| formula | space group | case | method | remark | result |
|---|---|---|---|---|---|
| FeSe | P4/nmm, tetragonal | antimony replacing selenium, 12.5% Sb-doped | PBE | doubtful | density of states within about 0.4 eV of the Fermi level 0.923 states/eV per atom |
| Al2GaN3 | Cmc21, orthorhombic | neutral aluminum-on-gallium antisite, 48-atom simulation cell | r2SCAN | - | mean outward shift of the defect site's first shell of neighbours -0.049 Å; largest shift of a host atom 0.055 Å |